[HSE06 ΔSCF on r²SCAN+rVV10 geometries] amorphous Ta2O5 with 4.7 OH per nm², Ti atom (in Cl3Ti; bonded to 3 Cl, and to 3 O of the surface) of the adsorbed product of the step O-H* + TiCl4 → O-TiCl3* + HCl, coverage 0.79 per nm² (remark: its lab check passed, but had no case like this; one small patch, and a learned potential made the glass; the surface is metastable, as it has a lower form; its calibration, in a metal, may not carry over; the product may have lower forms; less sure, as electrons probably drifted into a level that the hole pulls down; less sure for a transition metal in a compound): core-level Ti 2p3/2 binding energy (from the vacuum level of the adsorbate-free surface, calibrated to one measured line) = 463.08 eV
[GGA-PBEsol] single Co atom adsorbed on a pseudomorphic Ni bilayer on Ru(0001) (remark: the added element's arrangement is assumed): energy in the hcp hollow less that in the fcc hollow = -0.093 eV
[DD-PBE0 on HSE06 geometries] 3C-gallium phosphide, point defect Sb_{Ga}, charge -1, spin 1/2, about C3v symmetry, nucleus: P with 4 Ga at 2.36 to 2.37 Å, 6.65 Å from the atom with the most spin, mean of 3 alike: net spin on the atom (in its Voronoi cell) = 0.010 electrons
[RPBE] interstitial C at the coincidence interface of C54 TiSi2(001) with N-terminated wurtzite AlN(000-1), 1 solute per 0.79 nm², 4:9 surface-cell coincidence, twist 0.1°, AlN strain 2.5% and 1.9%, axes set so that a < b < c (remark: the same calculation in r2SCAN missed its lab check; an idealized interface, with no sites tried inside the AlN; the fracture surfaces are metastable; the conductor would break within itself first; includes a transfer of charge that parted faces wouldn't have): Rice-Wang change in the work of separation per solute atom (negative if embrittling) (solute on the AlN fracture surface) = -1.24 eV
[r²SCAN on HSE06 geometries] cubic indium oxide, Si_{In}-Zn_{In} associate, charge +1, spin 1/2, on the In site with 6 O at a mean 2.19 Å and the In site with 6 O at a mean 2.19 Å, about C1 symmetry, nucleus: In with 6 O at 2.10 to 2.29 Å, 2.2 Å from the atom with the most spin (remark: a lower, rearranged state exists): quadrupole coupling eQVzz/h of ¹¹⁵In = 127 MHz, net spin on the atom (in its Voronoi cell) = -0.003 electrons
[r²SCAN] amorphous indium gallium zinc oxide with an atomic ratio of In:Ga:Zn = 1:1:2, O atom (bonded to 1 In, 1 Ga and 2 Zn; to 1 In, 1 Ga and 1 Zn without the defect; 2.63 Å from the defect) at interstitial H (charge -1; as H on metal; nearest metals Zn at 1.6 Å, Zn at 1.9 Å, Ga at 2.5 Å, Zn at 2.6 Å and Ga at 3.0 Å) (remark: not checked against measurements; a learned potential made the glass; usually not the lowest form at this charge; without the cell's charged background, about 0.2 eV higher per unit of positive charge; with the core hole its sign may differ): initial-state O 1s binding-energy shift (relative to its element's mean in the defect-free film) = 0.04 eV, initial-state O 1s binding-energy shift (relative to the same atom without the defect) = -0.04 eV
[optB86b-vdW on r²SCAN geometries] MoP in P-6m2, Hf migration by the vacancy mechanism, on Mo's site, paired with a vacancy of Mo, rich limits set by the pure elements or spontaneous vacancies, ignoring other compounds (remark: the same calculation in r2SCAN missed its lab check; a structure wasn't relaxed in its final electronic state; a saddle isn't fully relaxed; diffusion in real samples may be far faster): activation energy of diffusion with equilibrium vacancies (Mo-rich) = 6.19 eV, activation energy of diffusion with equilibrium vacancies (P-rich) = 4.82 eV
[HISS] α-quartz silica in P3221, v_{O}-v_{O} associate, net magnetization 1 μB (q = +3), 0 μB (q = +2), metastable geometry for q = +2 (remark: one charge is never the lowest (negative U); an unsure charge correction; this method missed its lab check): transition level above valence band (+3/+2) = 2.70 eV, transition level below conduction band (+3/+2) = 6.27 eV
[DD-r²SCAN] α-alumina in R-3c, point defect Al_{i}, total spin moment of 0 μB in the +3 charge state and 1 μB in the +2 charge state (remark: one charge is never the lowest (negative U)): mass-weighted displacement ΔQ between the charge states (+3/+2) = 2.87 amu^½ Å, largest displacement of an atom between the charge states (+3/+2) = 0.30 Å
[LAK on r²SCAN geometries] amorphous indium gallium zinc oxide with an atomic ratio of In:Ga:Zn = 3:1:1, O atom (bonded to 3 In at 2.02 to 2.11 Å), quenched structure 7, no defects (remark: such values missed their lab check; a learned potential made the glass): quadrupole coupling C_Q of ¹⁷O = 4.55 MHz
[RPBE] Pd-doped Σ3 (112)[1-10] symmetric tilt grain boundary of fcc Rh, one impurity atom per 0.71 nm² (remark: only its sign in r2SCAN was checked against measurements): Rice-Wang change in the work of separation per solute atom (negative if embrittling) (solute left where the cleavage finds it) = -0.13 eV
[HSE06 on r²SCAN geometries] a-InZnO (In:Zn = 1:3), Zn atom (bonded to 4 O; 3.64 Å from the defect) at an O vacancy with one H 3.7 Å away (charge -1; as H on metal; the missing O was bonded to 4 Zn; the metals nearest to the vacant site are Zn at 1.3 Å, Zn at 1.7 Å, Zn at 1.7 Å, Zn at 2.8 Å and In at 3.3 Å) (remark: such values missed their lab check; a learned potential made the glass; it may ionize in a larger cell; metals trap two of the electrons, and in HSE06 such forms are almost never as stable as charge +1; includes a lasting rearrangement of the glass): quadrupole coupling C_Q of ⁶⁷Zn = 28.7 MHz
[rev-vdW-DF2//r²SCAN+rVV10] (110)-oriented silicon in which every top surface atom carries one F atom, etch step (*Si)(*SiF)SiF2 + HCl(g) → (*Si)SiClF2 + *SiHF (HCl breaking the Si-Si chain bond; once the site has reacted with 1 F2), in-plane cell area of 1.25 nm² (remark: not checked against measurements): adsorption energy before reaction (negative if bound) = -0.23 eV, reaction energy (from the separated reactants to the product) = -0.27 eV
[r²SCAN-D4//ωB97X-D3(BJ)] gas-phase abstraction Si(CH3)3(N(CH3)2) + Cl → Si(CH3)3(N(CH2)(CH3)) + HCl: reaction enthalpy at 298 K = -67.5 kJ/mol
[rev-vdW-DF2] CH3O on Ir(111) with 1.9 hfac nm⁻² preadsorbed, 1.61 nm² cell, hfac: hexafluoroacetylacetonate: shortest bond from adsorbate O to surface Ir = 2.19 Å, C-H bond length within the adsorbate = 1.10 Å, C-O bond length within the adsorbate = 1.45 Å
[RPBE on r²SCAN geometries] trigonal ditantalum nitride in P-31m, vacancy-mediated migration of potassium, Ta-site substitutional–vacancy pair, vacancy also on the Ta site (remark: not checked against measurements; activation energies built on it missed their lab check): migration barrier (within the (001) plane) = 4.81 eV, upper bound on the migration barrier (in all three dimensions) = 5.09 eV, top of the highest hop in which the guest moves (above the lowest guest-vacancy pair) = 4.24 eV
[r²SCAN] amorphous In-Ga oxide (In:Ga = 1:2), H atom (neighbours Ga at 1.70 Å (which has 4 O), In at 2.00 Å (5 O); nearest O at 2.35 and 2.40 Å) at an O vacancy with one H 2.7 Å away (charge -1; as H on metal; the missing O was bonded to 1 In and 2 Ga; the metals nearest to the vacant site are Ga at 0.8 Å, In at 2.3 Å, Ga at 2.8 Å, Ga at 3.2 Å and Ga at 3.5 Å) (remark: such values missed their lab check, which had only other elements; a learned potential made the glass; metals trap two of the electrons, and in HSE06 such forms are almost never as stable as charge +1): quadrupole coupling C_Q of ²H = 0.040 MHz, field-gradient asymmetry η = 0.52
[transition-state theory with Eckart tunneling on ωB97M-V//ωB97X-D3(BJ)] RuHF4 + H2 → RuH2F3 + HF (gas-phase protonolysis) (remark: this method missed its lab check on rates; a lower saddle may exist; one step's saddle wasn't found in DFT; needs a change of spin, so may be far slower): log10 of the reaction probability per collision (100 °C, quartet path, high-pressure limit) = -21.5, log10 of the reaction probability per collision (200 °C, quartet path, high-pressure limit) = -18.4, log10 of the reaction probability per collision (300 °C, quartet path, high-pressure limit) = -16.1, log10 of the reaction probability per collision (400 °C, quartet path, high-pressure limit) = -14.2
[HSE06 on r²SCAN geometries] amorphous indium gallium zinc oxide with an atomic ratio of In:Ga:Zn = 3:1:2, O atom (bonded to 3 In; 3.02 Å from the defect) at interstitial H (charge -1; as H on metal; nearest metals In at 1.8 Å, Zn at 2.0 Å, Ga at 2.7 Å, In at 2.8 Å and Zn at 2.9 Å) (remark: such values missed their lab check; a learned potential made the glass; usually not the lowest form at this charge; includes a lasting rearrangement of the glass): quadrupole coupling C_Q of ¹⁷O = 5.22 MHz
[DD-PBE0 on HSE06 geometries] tetragonal rutile tin dioxide, Al_{Sn}-Sb_{Sn} associate, q = +1, S = 1/2, approximately C1 symmetry: net spin on all the Al atoms = -0.01 electrons, net spin on all the O atoms = 1.02 electrons, net spin on all the Sb atoms = 0.00 electrons, net spin on all the Sn atoms = -0.02 electrons
[r²SCAN] extra Sr atom in amorphous sp²-bonded BN, net charge +2, mean of the cells (remark: the glass is a bond-switching model): Bader charge of Sr (at the start of migration) = 1.65 e, net spin moment (at the start of migration) = 0.0 μB, distance from Sr to its nearest atom (at the start of migration) = 2.54 Å, strain energy of the glass (at the start of migration) = -0.73 eV
[harmonic transition-state theory on r²SCAN+rVV10//rev-vdW-DF2] CH3NH* → CH2NH* + H* step on a η2-CuAl(001) slab with Al/Cu termination, Miller indices referred to axes b < c < a (remark: the same calculation in rev-vdW-DF2 missed its lab check on barriers; the saddle is mainly another motion than the bond's breaking): log10 of the forward rate constant in s⁻¹ (200 °C) = 0.1, log10 of the forward rate constant in s⁻¹ (300 °C) = 2.4, log10 of the forward rate constant in s⁻¹ (400 °C) = 4.0, log10 of the backward rate constant in s⁻¹ (300 °C, per site at unit coverages) = 5.7
[RPBE] Sb_3 cluster on the clean RuAl(110) surface, non-reacted adsorption configuration (remark: the same calculation in r2SCAN+rVV10 missed its lab check): energy of the heaped or upright form less the flat-lying form = 2.34 eV
[rev-vdW-DF2 with HSE06 band edges] galena (lead sulfide), point defect Mo_{Pb}, Δμi = 0 for all elements, relative to the elemental phases (remark: not checked against measurements): formation energy with Fermi level in mid gap = 1.51 eV, most stable charge with Fermi level in mid gap = 1 e
[HSE] 4H-SiC in P63mc, F on C's site next to Si on C's site, in its lowest form at each charge (remark: not checked against measurements): transition level above the valence band top at a hydrostatic volume change of -1.5% (+1/0) = 2.874 eV, transition level above the valence band top at a hydrostatic volume change of +1.5% (+1/0) = 2.789 eV, transition level above the valence band top at -2% biaxial strain in the (001) plane (+1/0) = 2.533 eV, transition level above the valence band top at -1% strain under uniaxial stress along [100] in the most favourable orientation (+1/0) = 2.760 eV, transition level above the valence band top at +1% strain under uniaxial stress along [100] in the most favourable orientation (+1/0) = 2.853 eV
[rev-vdW-DF2 on r²SCAN+rVV10 geometries] silicon-rich hydrogenated amorphous silicon nitride (SiN:H) with 13% H (modelled as Si52N56H16), reaction Si-Si + HCl → Si-Cl + H-Si of one molecule with one Si-Si bond, at one 2.28 Å bond picked as typical, with the attacked Si bonded to 2 N and 2 Si, and the leaving Si to 2 N and 2 Si at angles of 86°, 102° and 119° to the bond (remark: the same calculation in r2SCAN+rVV10 missed its lab check on reaction energies; the glass is a bond-switching model; other bonds change too; the attacked bond doesn't fully break): reaction energy (from the free gas and the empty glass, negative if favourable) = 0.76 eV
[HSE06 + one-dimensional multiphonon theory] CaF2 in Fm-3m, interstitial H, net spin 1 μB at charge 0 and 0 μB at charge -1 (remark: one charge is never the lowest (negative U); such values missed their lab check badly, and real capture can be far faster): direct multiphonon capture cross-section at 300 K (electron capture at charge 0) = 4.8e-18 cm², direct multiphonon capture cross-section at 150 K (electron capture at charge 0) = 8.8e-19 cm², direct multiphonon capture cross-section at 450 K (electron capture at charge 0) = 2.5e-17 cm², direct multiphonon capture coefficient at 300 K (electron capture at charge 0) = 7.6e-11 cm³/s, activation energy of the capture cross-section near 300 K (electron capture at charge 0) = 0.10 eV
[rev-vdW-DF2//r²SCAN+rVV10] clean (110) surface of InAs, etch step *InCl2 + Cl2(g) → *InCl2-Cl + Cl (on 1 As) (Cl2 splitting its Cl-Cl bond; once the site has reacted with 2 Cl2), cell area 1.57 nm² (remark: not checked against measurements; a higher saddle may lie on the way; a lower path may exist; the saddle covers only a later part of the step; the saddle may be that of another motion): activation barrier (from the adsorbed state) = 0.40 eV, transition-state energy (relative to the separated reactants) = -0.26 eV
[r²SCAN] hexagonal La2O3 in P-3m1, interstitial Mn (remark: this charge state isn't settled): distance from the Mn atom to its nearest neighbour, O (charge -4) = 1.91 Å, distance from the Mn atom to its nearest neighbour, O (charge -5) = 2.00 Å
[PBEsol on r²SCAN+rVV10 geometries] free-standing (001) slab of antipolar orthorhombic (Pbca) HfO2 with 6 cation layers, Miller indices referred to the 10.0 × 5.2 × 5.0 Å cell, unpassivated, 1 Ti_Hf per 52 Å² surface cell, dopants in the outermost cation layer (remark: the same calculation in r2SCAN+rVV10 missed its lab check): segregation energy from the film's middle (negative if favorable) = -0.982 eV per Ti
[RPBE//rev-vdW-DF2] SiH2Cl2 adsorbed on Si-terminated PtSi(011) (axes b < a < c) precovered with 3.8 CH3 per nm², A = 1.58 nm² (remark: the same calculation in rev-vdW-DF2 missed its lab check on clean surfaces): adsorption energy (negative if bound) = 0.19 eV, change in adsorption energy from the clean surface (positive if weaker) = -0.03 eV
[rev-vdW-DF2] NiCl2 adsorbed on the Si-terminated (111) face of NiSi2 after preadsorption of 5.2 CH3 species per nm², A = 1.15 nm² (remark: this method missed its lab check on clean surfaces; an adsorbed state may be short-lived; it may split as it lands): adsorption energy (negative if bound) = -3.00 eV, change in adsorption energy from the clean surface (positive if weaker) = 0.18 eV